compound	symmetry	functional	remark	enthalpy of mixing ΔH_mix from the P-3m1 end members NaCu4S4 and NaCu4O4 [meV atom⁻¹]
trigonal Cu4NaO2S2	No. 156	DFT-PBE	doubtful: the cell and its end members may not have kept one structure	71.12